[SevenNet-0 (machine-learned potential)] NiIn2 (No. 225), neutral hydrogen in an interstitial position (H_i), in the nickel-rich limit, using a cell of 24 atoms: formation energy = 0.3 eV
[GGA-PBEsol] ordered Ga0.4Al0.6As0.6Sb0.4 (No. 1), neutral aluminum antisite on the antimony site (Al_Sb) (next to 4 Ga), 30 atoms per supercell, pure elements as reference: formation energy = 1.4 eV
[r²SCAN] sulvanite-type Cu3TaSe4 (P-43m), neutral Cu vacancy, 32-atom cell, from the pure elements: formation energy = 1.1 eV
[GGA-PBE] Al3PAs2 (No. 119), neutral aluminum antisite on the arsenic site (Al_As), 30 atoms per supercell, pure elements as reference: formation energy = 3.8 eV
[r²SCAN] nickel trialuminide (NiAl3) (No. 65), neutral nickel vacancy defect (v_Ni), in the nickel-rich limit, using a cell of 48 atoms: formation energy = 1.6 eV
[WC] InGaAlAs3 (No. 6), neutral arsenic antisite on the gallium site (As_Ga) (site 2 of 2), 24 atoms per supercell, pure elements as reference (remark: doubtful: it includes the strain energy of another functional's geometry): formation energy = 1.9 eV
[r²SCAN] h-TiAl2, neutral aluminum vacancy defect (v_Al) (site 3 of 3), in the titanium-rich limit, using a cell of 36 atoms: formation energy = 1.9 eV
[rVV10] BiSbSeTe2, neutral tellurium vacancy defect (v_Te) (next to 2 Bi and 1 Sb) in a sheet, 20 atoms per supercell, pure elements as reference (remark: doubtful: it includes the strain energy of another functional's geometry): formation energy = 1.1 eV
[PBEsol+SOC] ordered Zr0.25Ti1.75N (No. 38), neutral titanium vacancy defect (v_Ti) (site 3 of 4), 24 atoms per supercell, pure elements as reference (remark: doubtful: it includes the strain energy of another functional's geometry): formation energy = 4.1 eV
[GGA-PBEsol] potassium metaniobate (KNbO3) (No. 38), neutral potassium vacancy defect (v_K), 30 atoms per supercell, pure elements as reference: formation energy = 4.5 eV
[GGA-PBEsol] Ga6PAs5 (No. 156), neutral arsenic vacancy defect (v_As) (site 3 of 5), 36 atoms per supercell, pure elements as reference: formation energy = 3.0 eV
[GGA-PBEsol] TaNbN2 (P-3m1), neutral N vacancy (next to 3 Nb and 3 Ta), 32-atom cell, from the pure elements: formation energy = 3.2 eV
[SevenNet-0 (machine-learned potential)] ordered Ga1.5Al0.5O3 (No. 146), neutral oxygen vacancy defect (v_O) (site 2 of 2), 40 atoms per supercell, pure elements as reference: formation energy = 5.4 eV
[PET-OMat-S (machine-learned potential)] SnPb3Te4 (No. 221), neutral lead vacancy defect (v_Pb), 32 atoms per supercell, pure elements as reference: formation energy = 1.5 eV
[r²SCAN] InGaMgO4 (No. 160), neutral indium antisite on the gallium site (In_Ga), 28 atoms per supercell, pure elements as reference: formation energy = 1.4 eV
[LDA] RhIr3O8 (Cmmm), neutral Rh-on-Ir antisite (site 2 of 2), 24-atom cell, from the pure elements (remark: doubtful): formation energy = -0.1 eV